[DFT-HSE06] amorphous gallium zinc oxide (1:1 Ga:Zn) with one O replaced by F, at an O site with original Ga–O bond lengths of 1.88, 1.88 and 1.97 Å, E_F at the CBM, referenced to ½F2 and ½O2 (remark: a learned potential made the glass; not checked against measurements; one site in one model): formation energy in charge state +1 = 0.54 eV, formation energy in charge state -1 = 0.68 eV
[DFT-r2SCAN] substitutional chlorine impurity (Cl_O) in amorphous In-Ga-Zn-O of composition In:Ga:Zn = 2:1:1, O site, d(O–Zn) = 1.99, 2.02 Å and d(O–In) = 2.15, 2.17 Å in the defect-free cell, E_F = E_CBM, chemical potentials from ½Cl2 and ½O2 (remark: a learned potential made the glass; not checked against measurements; one site in one model; in a larger cell the conduction band may take its electrons; includes a lasting rearrangement of the glass): formation energy in charge state -1 = 2.75 eV